Computed values

Q: What does SG4 give for Nb substituting for Ti in rock-salt TiC (space group Fm-3m) (1 in 27)?
A: The average DOS within approximately ±0.4 eV of the Fermi level is 0.170 states/eV per atom.

Q: What does DFT-HSE06 give for orthorhombic Na₂SnI₂Cl₂ (space group Cmmm, no. 65)?
A: The enthalpy of formation is -1.29 eV per atom.

Q: What does DFT-r2SCAN give for a neutral mercury vacancy (V(Hg)) in tetragonal HgS (space group P4₂/mnm, no. 136) (Hg-rich case, periodic cell with 32 atoms)?
A: The formation enthalpy is 2.65 eV.

Q: What does DFT (LDA) give for a substitutional iridium impurity at the silver site (Ir(Ag)) in monoclinic Ag₂CO₃ (space group P2₁/m, no. 11) (with 12.5% iridium) (remark: doubtful: the moment doesn't fit the electron count, so bands are partly filled on this k-mesh)?
A: The total spin magnetic moment of the cell is 1.499 Bohr magnetons and the largest local spin magnetic moment μ_spin is 0.992 Bohr magnetons.